When cubic YbPdLi4 [F-43m] is calculated with PBEsol, the enthalpy of formation is -0.07 eV atom⁻¹.